{"compound": "rhombohedral caesium germanium iodide", "method": "r²SCAN+rVV10", "magnetic moment per atom [μB per atom]": 0.0}
{"compound": "tetragonal ClO4Sb2Sc", "space_group": "#123", "method": "r2SCAN meta-GGA", "volumetric mass density [g/cm³]": 5.47, "energy above the convex hull of competing phases [meV atom⁻¹]": 4, "cohesive energy [eV per atom]": 4.86}
{"compound": "cubic LiMo2Na3O8", "space_group": "#212", "system": "Na self-interstitial (Na_i)", "method": "r2SCAN meta-GGA", "E_b of one added Na atom [eV]": -0.47, "insertion voltage for a single Na atom [V]": -0.47, "volume change on inserting one Na atom [Å³]": 25.0, "change in the cell's net magnetic moment due to a single sodium interstitial [μB]": 1, "insertion voltage of the first Na atom [V]": -0.47}
{"compound": "RbAg2AsS4", "space_group": "I222", "method": "r²SCAN+rVV10", "mean atomic volume [Å³ per atom]": 24}
{"compound": "NaYPo2", "space_group": "I41/amd", "method": "HSE06 hybrid DFT", "theoretical minimum direct band gap [eV]": 1.44}
{"compound": "CuGaO2, doped with 10^20.55 cm⁻³ Mg, grown at 500 °C with anion share 0.7 and copper share 1", "method": "r²SCAN", "remark": "an upper limit", "log10 of the compensating charge concentration in cm⁻³": 12}
{"compound": "AcAuPb", "space_group": "F-43m", "method": "r2SCAN meta-GGA", "magnetic moment per atom [μB per atom]": 0.0}
{"compound": "trigonal Mg2Sb2Sr", "space_group": "#164", "expt.": "density 4.2 g/cm³ (Al2CaSi2 type, X-ray density)", "method": "r2SCAN meta-GGA", "volumetric mass density [g/cm³]": 4.15, "energy above the convex hull of competing phases [meV atom⁻¹]": -119, "cohesive energy [eV per atom]": 3.00}